Calculated properties

WC run on bcc vanadium finished: density of states within about 0.2 eV of the Fermi level = 1.793 states/eV per atom, mean Fermi velocity = 3.920 10⁵ m/s
SCAN run on SnSi4C5 in Cm finished: computed band gap = 1.0 eV
GGA-PBEsol run on trirutile-type magnesium tantalate, (001) face, 18.4 Å thick finished: surface energy = 2.3 J/m2
r²SCAN+D3(BJ) run on rhombohedral In2TeSe in R3m, nanosheet, 2 layers thick (remark: doubtful) finished: ionization energy = 5.3 eV
HSE06 hybrid DFT run on NaCl-type tin(II) selenide, (001) face, 12.0 Å thick finished: computed band gap = 1.1 eV; vs experiment: bulk SnSe (orthorhombic, Pnma): band gap 0.9 eV
PET-OMat-S+D3(BJ) (machine-learned potential) run on beta-silicon nitride, (0001) face, 7.3 Å thick finished: surface energy = 3.1 J/m2; vs experiment: Si3N4 (phase not stated): mean surface energy 1.8 J/m² (clean powder)
DFT-LDA run on alpha-antimony tritelluride, neutral antimony vacancy defect (Vac(Sb)), antimony-rich, 35 atoms/cell (remark: doubtful: it includes the strain energy of another functional's geometry) finished: formation energy = 1.7 eV
GGA-PBEsol run on HfTiN in Pmn21, (100) surface, 9.4 Å film finished: work function = 3.3 eV
RPBE run on rock-salt scandium mononitride in Fm-3m, neutral scandium vacancy defect (Vac(Sc)), 32-site supercell finished: net spin moment of the cell = 1.014 μB, largest spin moment on one atom = 0.085 μB
PET-OMAD-S (machine-learned potential) run on Pd4GeSi in C2/m (remark: doubtful) finished: bulk modulus = 162 GPa
GGA-PBEsol run on L12 Pd3Fe in Pm-3m (remark: doubtful) finished: mean Fermi velocity = 2.735 10⁵ m/s
GGA-PBE run on rhombohedral CuCoSi4 in R-3m finished: lowest optical phonon at the zone centre (negative if imaginary) = 92.80 cm⁻¹